zinc blende gallium monophosphide, Au-on-Ga substitution, charge -1, spin 1/2, about Cs symmetry, nucleus: Au with 4 P at 2.40 to 2.42 Å, part of the defect, 2.42 Å from the atom with the most spin
functional: hybrid DFT (HSE06)
remark: transition-metal guests' couplings missed their lab check; the orbital term is left out, and may be large
smallest-magnitude principal value of the ¹⁹⁷Au hyperfine tensor: -19.0 MHz
A(¹⁹⁷Au) principal value (second largest in magnitude): -60.6 MHz
largest-magnitude principal value of the ¹⁹⁷Au hyperfine tensor: -69.9 MHz
core contribution to the ¹⁹⁷Au Fermi-contact term (A1c): -24.1 MHz